r2SCAN meta-GGA gives MgYO4 (space group Cm) a volume per atom of 12 Å^3/atom. HSE12s gives a (001)-oriented film of calcium fluorotitanate (about 8 Å thick, with Br for the outermost F) a calculated min. direct gap of 4.170 eV. WC predicts that Ba9SrCa2 (space group P4/mmm) has a density of states within about 0.4 eV of the Fermi energy of 1.097 states/eV per atom. HSE06 hybrid DFT predicts that a neutral Ga vacancy (4-fold site) in La2CuZn4Ga3 (space group P-4m2) (30-atom cell, from the pure elements) (remark: doubtful: it includes the strain energy of another functional's geometry) has an energy of formation of 1.7 eV. SG4 gives Ti4Au4AlIn3 (space group Imm2) (remark: doubtful: the average over energy may be far from the value at the Fermi level itself, and can even change the other way) a density of states within about 0.4 eV of the Fermi energy of 0.896 states/eV per atom. SevenNet-0 (machine-learned potential) predicts that MgYbGa4 (space group P-6m2) (remark: without LO-TO splitting) has an ω_max(Γ) of 153 cm-1. r2SCAN meta-GGA gives Mn3GaN (space group R-3m) a density of states within about 0.4 eV of the Fermi energy of 0.586 states/eV per atom, a spin polarization near E_F of -30.29 % and a largest atomic spin magnetic moment of 3.301 μB. Measurements on Mn3GaN (cubic, Pm-3m) find an ordered moment of 2.34 μB (for Mn, 4.2 K). HSE06 hybrid DFT predicts that the (0 0 1) face of protactinium(IV) chloride (space group I41/amd) (7.5 Å film) has a calculated electronic band gap of 2.1 eV. r2SCAN+D3(BJ) gives a selenium atom occupying a chlorine lattice site in Y2H2ClI3 (space group P3m1) (1 in 4) (remark: doubtful: the moment doesn't fit the electron count, so bands are partly filled on this k-mesh) a total spin magnetic moment of the cell of 0.889 μB and a largest atomic spin magnetic moment of 0.418 μB. DFT (PBEsol) predicts that YAuSi (space group P63mc) has a formation energy of -0.9 eV/atom. SevenNet-l3i5 (machine-learned potential) predicts that CaLaNiCu (space group Amm2) has a volume per atom of 23 Å^3/atom. SG4 predicts that Ta3In (space group P4/mmm) has a softest optical mode frequency at q = 0 (negative if unstable) of 112.2 cm-1. DFT-LDA predicts that the (0 1 0) face of Ni6GaAl5 (space group Cmmm) (12.2 Å film) has a vacuum work function of 4.8 eV. DFT (PBEsol) predicts that Mg substituting for Zn in LaPt4Zn (space group Cmmm) (1 in 6) has an energy of substitution of -0.2 eV. r2SCAN meta-GGA gives Ti substituting for Sc (next to 2 Cu and 10 Si) in Sc2CuSi3 (space group Fmmm) (1 in 12) an energy of substitution of 1.1 eV. r2SCAN meta-GGA predicts that a carbon atom occupying a nitrogen lattice site (6-fold site) in LaTaN2O (space group Pmc21) (1 in 16) has a length of lattice vector a of 4.072 Å, a cell length b of 5.712 Å, a c of 5.785 Å, a doped-site bond distance d_avg, averaged over the 2 nearest neighbours of 2.061 Å and an atomic volume change ΔΩ/Ω_0 of 0.901 %.